First-principles data

When a surface Al atom (bonded to 5 O; 2.4 Å below the adsorbate-free surface's top heavy atom) beside intact adsorbed ZrCl4 on bare, unpassivated amorphous Al2O3 (coverage 0.90 per nm²) is calculated with HSE06 ΔSCF on r2SCAN+rVV10 geometries (remark: its lab check passed, but had no case like this; one small patch, and a learned potential made the glass; at best metastable, as a reacted form is lower), the binding energy offset of the aluminum 2p3/2 photoemission peak from the substrate's own peak is 0.28 eV.